Computed values

Task: estimate the r2SCAN+rVV10 result for a free-standing (111) film of 5 cation layers cut from cubic P-43m HfO2 (bare, held to its symmetry) (remark: the same calculation in HSE06 missed its lab check; keeps its phase only while its symmetry is held; the k-mesh can miss a band edge).
Answer: ionisation energy (from the bulk band edge, face with the higher vacuum level) 7.73 eV and ionisation energy (from the bulk band edge, face with the lower vacuum level) 7.68 eV